DFT results

When Si5C3Ge2 [I-4m2] (+1.6% isotropic strain within the (001) plane) is calculated with r²SCAN-L, the density of states N(E) averaged over approximately EF ± 0.2 eV is 0.114 states/eV per atom and the half-trace of the in-plane stress tensor (compression negative) is 3.254 GPa.
When Ca2LaSc [P4mm] is calculated with DFT (PBEsol), the density of states N(E) averaged over approximately EF ± 0.2 eV is 1.236 states/eV per atom, the polycrystalline shear modulus in the Voigt-Reuss-Hill approximation is 13.86 GPa, the E_VRH is 35.15 GPa, the elastic stiffness c11 is 48.70 GPa, the elastic stiffness c12 is 3.24 GPa and the elastic stiffness c13 is 22.63 GPa.
When Na2FeO2 [P-3m1] is calculated with DFT (LDA) (remark: not the ground state), the density of states N(E) averaged over approximately EF ± 0.2 eV is 0.538 states/eV per atom, the electron spin polarization in an energy window around EF is -59.96 % and the maximum spin magnetic moment on a single atom is 3.797 Bohr magnetons.
When Ti3MoC2As2 [P3m1] is calculated with hybrid DFT (HSE06), the density of states N(E) averaged over approximately EF ± 0.2 eV is 0.193 states/eV per atom.
We ran DFT (PBEsol) on TiPd7 [Fm-3m] (+3% isotropic strain within the (001) plane) and found that its density of states N(E) averaged over approximately EF ± 0.2 eV is 1.042 states/eV per atom, its E_strain is 12.80 meV per atom and its half-trace of the in-plane stress tensor (compression negative) is 4.716 GPa.
We ran r²SCAN+rVV10 on V3W [Cmcm] and found that its density of states N(E) averaged over approximately EF ± 0.2 eV is 1.256 states/eV per atom.
We ran DFT (LDA) on Ti3W2Zn [Cmmm] and found that its density of states N(E) averaged over approximately EF ± 0.2 eV is 0.994 states/eV per atom.
We ran HSE06+D3(BJ) on HfNbSe2Te2 [P-3m1] and found that its density of states N(E) averaged over approximately EF ± 0.2 eV is 0.444 states/eV per atom, its polycrystalline shear modulus in the Voigt-Reuss-Hill approximation is 34.82 GPa, its E_VRH is 83.31 GPa, its elastic stiffness c11 is 106.8 GPa, its elastic stiffness c12 is 22.01 GPa and its elastic stiffness c13 is 20.78 GPa.
We ran LAK on Zr3BN [R32] (lattice parameters set to Zr3CN values) and found that its density of states N(E) averaged over approximately EF ± 0.2 eV is 0.487 states/eV per atom.
When BaFe2PAs [I4mm] is calculated with WC, the density of states N(E) averaged over approximately EF ± 0.2 eV is 0.592 states/eV per atom.
We ran DFT (r2SCAN) on BaIr2Ni [R3m] and found that its density of states N(E) averaged over approximately EF ± 0.2 eV is 0.930 states/eV per atom and its average vF is 1.107 10⁵ m/s.
When NiCuSn4 [P4/mmm] (shear strain of +1.2% between the [110] and [001] directions) is calculated with rSCAN, the density of states N(E) averaged over approximately EF ± 0.2 eV is 0.342 states/eV per atom.
We ran SCAN on Nb4InC2P [P-6m2] and found that its density of states N(E) averaged over approximately EF ± 0.2 eV is 0.418 states/eV per atom.
When Y2CuO2 [I4/mmm] (lattice parameters set to Y2AuO2 values) is calculated with DFT (PBEsol), the density of states N(E) averaged over approximately EF ± 0.2 eV is 0.221 states/eV per atom.
When KCsAl2Si2 [P4mm] is calculated with AM05, the density of states N(E) averaged over approximately EF ± 0.2 eV is 0.121 states/eV per atom.
We ran AM05 on InAl3Sb4 [I4/mmm] and found that its density of states N(E) averaged over approximately EF ± 0.2 eV is 0.545 states/eV per atom.
We ran hybrid DFT (HSE06) on HfNiCu [I4mm] (remark: doubtful: the k-mesh, or the interpolation on it, may be too coarse) and found that its density of states N(E) averaged over approximately EF ± 0.2 eV is 0.290 states/eV per atom and its average vF is 6.294 10⁵ m/s.
When HfPdCuIn [F-43m] (+3% biaxial strain in the (110) plane) is calculated with hybrid DFT (HSE06), the density of states N(E) averaged over approximately EF ± 0.2 eV is 0.304 states/eV per atom, the average vF is 5.965 10⁵ m/s, the E_strain is 21.04 meV per atom and the half-trace of the in-plane stress tensor (compression negative) is 6.229 GPa.
We ran PBEsol+SOC on LaIr5Al2 [I4/mmm] and found that its density of states N(E) averaged over approximately EF ± 0.2 eV is 0.581 states/eV per atom.
We ran DFT (LDA) on AuPt2Sn [P4/mmm] and found that its density of states N(E) averaged over approximately EF ± 0.2 eV is 0.496 states/eV per atom and its average vF is 5.132 10⁵ m/s.
We ran hybrid DFT (HSE06) on NbTi3C4 [Cmmm] and found that its density of states N(E) averaged over approximately EF ± 0.2 eV is 0.169 states/eV per atom.
We ran DFT (LDA) on ScRhCuAl [F-43m] and found that its density of states N(E) averaged over approximately EF ± 0.2 eV is 0.548 states/eV per atom and its average vF is 5.269 10⁵ m/s.
We ran HISS on NbTi2InB [P4/mmm] and found that its density of states N(E) averaged over approximately EF ± 0.2 eV is 0.506 states/eV per atom.
We ran WC on RhCo2Sn [P4/mmm] and found that its density of states N(E) averaged over approximately EF ± 0.2 eV is 1.672 states/eV per atom, its average vF is 1.450 10⁵ m/s, its electron spin polarization in an energy window around EF is -77.82 % and its maximum spin magnetic moment on a single atom is 1.459 Bohr magnetons.